DFT results

| Crystal | Method | Remark | Result |
|---|---|---|---|
| I41/amd MoB(001) on F-43m GaSb(110), fit 2 | r2SCAN+rVV10 with HSE06 band edges | this method failed a lab check: a barrier's change between two metals on one substrate | n-type Schottky barrier 0.229 eV; p-type Schottky barrier 0.386 eV |
| ML MoS2 supported on TiSe2 | r2SCAN+rVV10 with HSE06 band edges | this method failed a lab check: a barrier's change between two contacts, against spectra | n-type Schottky barrier 1.22 eV; p-type Schottky barrier 0.855 eV |
| hexagonal Y5Ge3(0001) on top of trigonal CaMg2Bi2(0001) | r2SCAN+rVV10 with HSE06 band edges | this method failed a lab check: a barrier's change between two metals on one substrate | n-type Schottky barrier 0.0156 eV |
| Pm-3m PrCd(110) on Pm-3m SrTiO3(110) | r2SCAN+rVV10 with HSE06 band edges | this method failed a lab check: a barrier's change between two metals on one substrate; 4f levels left out | n-type Schottky barrier 0.0677 eV; p-type Schottky barrier 3.27 eV |